Simulation summary

Task: estimate the HSEsol result for zirconium incorporated on the aluminum sublattice adjacent to magnesium incorporated on the aluminum sublattice in sapphire (alumina) (lowest-energy configuration for each charge state) (remark: the supercell may bias an open shell's anisotropy; not checked against measurements).
Answer: strain derivative of the defect formation energy, dE_f/dε, for biaxial tension in the (001) plane, q = -1, E_F at the VBM -539 meV/%, rate of change of the formation energy with uniaxial-stress tensile strain along [100], q = -1, Fermi energy at the valence band edge, lowest value over orientations -206 meV/% and formation energy change per unit tensile strain under [100] uniaxial stress, highest value over orientations, q = -1, E_F at the valence band maximum -176 meV/%

Q: What does DD-r2SCAN give for iron incorporated on the gallium sublattice adjacent to beryllium incorporated on the gallium sublattice in beta-gallium oxide (space group C2/m) (lowest-energy configuration for each charge state) (remark: the supercell may bias an open shell's anisotropy; not checked against measurements)?
A: The strain derivative of the defect formation energy, dE_f/dε, for biaxial tension in the (001) plane, q = -1, E_F at the VBM is 70 meV/% and the ∂E_form/∂ε for [100] uniaxial loading with free lateral relaxation, tensile strain positive, charge -1, Fermi energy at the VBM is 1 meV/%.

Task: estimate the r2SCAN result for nitrogen incorporated on the oxygen sublattice adjacent to boron incorporated on the silicon sublattice in alpha-quartz silica (space group P3_221) (lowest-energy configuration for each charge state) (remark: the spin is unsure; the supercell may bias an open shell's anisotropy; not checked against measurements).
Answer: formation energy sensitivity to equibiaxial tensile strain in the (001) plane for the defect with charge 0, ∂E_form/∂ε 24 meV/%, strain sensitivity of the defect formation energy under [100] uniaxial tensile stress, signed minimum over orientations (q = 0) 0 meV/% and strain derivative of the defect formation energy for uniaxial stress along [100] (tensile strain positive), charge state 0, maximum over defect orientations 27 meV/%

Task: estimate the HSE06 result for a vacant oxygen site adjacent to lutetium incorporated on the hafnium sublattice in monoclinic hafnium oxide (space group P2_1/c) (lowest-energy configuration for each charge state) (remark: the supercell may bias an open shell's anisotropy; not checked against measurements).
Answer: formation energy sensitivity to equibiaxial tensile strain in the (001) plane for the defect with charge 0, ∂E_form/∂ε -36 meV/% and dE_f/dε (uniaxial stress ∥ [100], tensile ε > 0, q = 0) -23 meV/%

Task: estimate the r2SCAN result for niobium incorporated on the tin sublattice adjacent to nitrogen incorporated on the oxygen sublattice in tetragonal rutile tin dioxide (lowest-energy configuration for each charge state) (remark: the pair may not be bound; the supercell may bias an open shell's anisotropy; not checked against measurements).
Answer: strain derivative of the defect formation energy, dE_f/dε, for biaxial tension in the (001) plane, q = +1, E_F at the VBM -44 meV/% and ∂E_form/∂ε for [100] uniaxial loading with free lateral relaxation, tensile strain positive, charge +1, Fermi energy at the VBM -9 meV/%